According to r2SCAN meta-GGA, Zr6Co7Al16 (space group Fm-3m) has a root-mean-square displacement of Zr along one axis at 0 K of 0.036 Å, a root-mean-square displacement of Co along one axis at 0 K of 0.040 Å and a root-mean-square displacement of Al along one axis at 0 K of 0.048 Å.